Calculated properties

Task: estimate the r²SCAN and r²SCAN+rVV10 result for C6H15BrN3NaO3 in P31c (remark: signs depend on the cell's orientation).
Answer: ionic Pockels coefficient r51 -0.30 pm/V, ionic Pockels coefficient r11 0.01 pm/V, ionic Pockels coefficient r33 -0.52 pm/V and ionic Pockels coefficient r13 -0.18 pm/V

Task: estimate the r²SCAN result for KLaP4O12 in P21 (remark: signs depend on the cell's orientation).
Answer: ionic Pockels coefficient r32 0.92 pm/V, ionic Pockels coefficient r43 0.75 pm/V, ionic Pockels coefficient r12 0.20 pm/V, ionic Pockels coefficient r22 0.42 pm/V, ionic Pockels coefficient r41 -0.06 pm/V and ionic Pockels coefficient r63 0.06 pm/V

Q: What does r²SCAN and r²SCAN+rVV10 give for potassium disulfide (K2S2) in P-62m, #189 (remark: signs depend on the cell's orientation)?
A: The ionic Pockels coefficient r11 is -0.07 pm/V.

Task: estimate the r²SCAN result for ordered Ge0.3125Si0.6875 in P1, #1 (remark: signs depend on the cell's orientation).
Answer: ionic Pockels coefficient r33 0.00 pm/V, ionic Pockels coefficient r53 0.00 pm/V, ionic Pockels coefficient r31 0.00 pm/V, ionic Pockels coefficient r61 0.00 pm/V, ionic Pockels coefficient r12 0.00 pm/V and ionic Pockels coefficient r22 0.00 pm/V

Task: estimate the r²SCAN result for Pr3Si2O7Cl3 in P2_1, #4 (remark: signs depend on the cell's orientation).
Answer: ionic Pockels coefficient r41 0.78 pm/V, ionic Pockels coefficient r32 -0.82 pm/V, ionic Pockels coefficient r63 0.60 pm/V, ionic Pockels coefficient r52 0.47 pm/V, ionic Pockels coefficient r43 -0.58 pm/V and ionic Pockels coefficient r22 -0.99 pm/V

Q: What does r²SCAN give for potassium nonahydridorhenate (K2ReH9) in P-62m, #189 (remark: signs depend on the cell's orientation)?
A: The ionic Pockels coefficient r11 is 0.85 pm/V.

Task: estimate the r²SCAN and r²SCAN+rVV10 result for chalcopyrite silver gallium selenide (remark: signs depend on the cell's orientation).
Answer: ionic Pockels coefficient r41 -0.86 pm/V and ionic Pockels coefficient r63 -0.58 pm/V

Task: estimate the r²SCAN and r²SCAN+rVV10 result for CdBe4Te5 in I-4m2, #119 (remark: signs depend on the cell's orientation).
Answer: ionic Pockels coefficient r51 0.14 pm/V and ionic Pockels coefficient r13 -0.70 pm/V

Task: estimate the r²SCAN result for In2AlF9 in P321 (remark: signs depend on the cell's orientation).
Answer: ionic Pockels coefficient r41 0.27 pm/V and ionic Pockels coefficient r11 0.08 pm/V

Q: What does r²SCAN give for CuGaSeS in I2_12_12_1, #24 (remark: signs depend on the cell's orientation)?
A: The ionic Pockels coefficient r41 is -0.81 pm/V, the ionic Pockels coefficient r52 is -0.68 pm/V and the ionic Pockels coefficient r63 is -0.55 pm/V.

Task: estimate the r²SCAN result for Ca2ZnAsP in Cmc2_1, #36 (remark: signs depend on the cell's orientation).
Answer: ionic Pockels coefficient r23 0.91 pm/V, ionic Pockels coefficient r33 0.01 pm/V, ionic Pockels coefficient r13 0.60 pm/V, ionic Pockels coefficient r51 -0.08 pm/V and ionic Pockels coefficient r42 -0.23 pm/V

Task: estimate the r²SCAN and r²SCAN+rVV10 result for MgCdTe2 in Amm2 (remark: signs depend on the cell's orientation).
Answer: ionic Pockels coefficient r42 1.20 pm/V, ionic Pockels coefficient r51 -0.79 pm/V, ionic Pockels coefficient r23 0.49 pm/V, ionic Pockels coefficient r13 -0.21 pm/V and ionic Pockels coefficient r33 0.24 pm/V

Task: estimate the r²SCAN result for Zn3WN4 in I-42m, #121 (remark: signs depend on the cell's orientation).
Answer: ionic Pockels coefficient r41 0.70 pm/V and ionic Pockels coefficient r63 0.52 pm/V

Task: estimate the r²SCAN result for β2-Na2ThF6 (remark: signs depend on the cell's orientation).
Answer: ionic Pockels coefficient r11 0.54 pm/V and ionic Pockels coefficient r41 0.15 pm/V

Q: What does r²SCAN give for Cu2SiSe2S in Cmc2_1, #36 (remark: signs depend on the cell's orientation)?
A: The ionic Pockels coefficient r51 is 0.70 pm/V, the ionic Pockels coefficient r42 is 0.65 pm/V, the ionic Pockels coefficient r13 is 0.08 pm/V, the ionic Pockels coefficient r33 is -0.62 pm/V and the ionic Pockels coefficient r23 is 0.17 pm/V.

Q: What does r²SCAN and r²SCAN+rVV10 give for TlSmP2Se6 in P21 (remark: signs depend on the cell's orientation)?
A: The ionic Pockels coefficient r22 is -1.20 pm/V, the ionic Pockels coefficient r61 is -0.60 pm/V, the ionic Pockels coefficient r12 is -0.19 pm/V, the ionic Pockels coefficient r63 is 0.20 pm/V, the ionic Pockels coefficient r43 is 0.35 pm/V and the ionic Pockels coefficient r41 is 0.05 pm/V.

Q: What does r²SCAN give for BaNb2F12 in P1, #1 (remark: signs depend on the cell's orientation)?
A: The ionic Pockels coefficient r22 is 2.62 pm/V, the ionic Pockels coefficient r12 is -2.14 pm/V, the ionic Pockels coefficient r61 is -1.89 pm/V, the ionic Pockels coefficient r53 is -0.76 pm/V, the ionic Pockels coefficient r42 is -0.69 pm/V and the ionic Pockels coefficient r51 is -0.67 pm/V.

Task: estimate the r²SCAN result for LiZn(CO3)(OH) in Pmn2_1, #31 (remark: signs depend on the cell's orientation).
Answer: ionic Pockels coefficient r33 -1.95 pm/V, ionic Pockels coefficient r51 -2.02 pm/V, ionic Pockels coefficient r42 0.71 pm/V, ionic Pockels coefficient r13 -0.32 pm/V and ionic Pockels coefficient r23 -0.70 pm/V

Task: estimate the r²SCAN result for Na4Al3Ge3O12Br in P-43n, #218 (remark: signs depend on the cell's orientation).
Answer: ionic Pockels coefficient r41 -0.07 pm/V

Q: What does r²SCAN give for CuAlSiSe4 in I-4, #82 (remark: signs depend on the cell's orientation)?
A: The ionic Pockels coefficient r41 is 0.83 pm/V, the ionic Pockels coefficient r63 is 0.30 pm/V, the ionic Pockels coefficient r51 is 0.02 pm/V and the ionic Pockels coefficient r13 is 0.12 pm/V.

Task: estimate the r²SCAN result for CaB3O5(OH) in Pna2_1, #33 (remark: signs depend on the cell's orientation).
Answer: ionic Pockels coefficient r23 0.91 pm/V, ionic Pockels coefficient r42 0.56 pm/V, ionic Pockels coefficient r51 -0.40 pm/V, ionic Pockels coefficient r13 -0.19 pm/V and ionic Pockels coefficient r33 0.57 pm/V

Q: What does r²SCAN give for SrSi6N8 in Imm2, #44 (remark: signs depend on the cell's orientation)?
A: The ionic Pockels coefficient r23 is -0.82 pm/V, the ionic Pockels coefficient r13 is -0.36 pm/V, the ionic Pockels coefficient r33 is -0.47 pm/V, the ionic Pockels coefficient r42 is -0.09 pm/V and the ionic Pockels coefficient r51 is 0.26 pm/V.

Task: estimate the r²SCAN and r²SCAN+rVV10 result for MgGaAlTe2Se2 in C2, #5 (remark: signs depend on the cell's orientation).
Answer: ionic Pockels coefficient r43 0.83 pm/V, ionic Pockels coefficient r61 -0.11 pm/V, ionic Pockels coefficient r12 0.09 pm/V, ionic Pockels coefficient r32 0.04 pm/V, ionic Pockels coefficient r22 -0.03 pm/V and ionic Pockels coefficient r52 -0.15 pm/V

Q: What does r²SCAN give for TbInO3 in P63cm (remark: signs depend on the cell's orientation)?
A: The ionic Pockels coefficient r33 is -1.07 pm/V, the ionic Pockels coefficient r51 is 0.55 pm/V and the ionic Pockels coefficient r13 is 0.00 pm/V.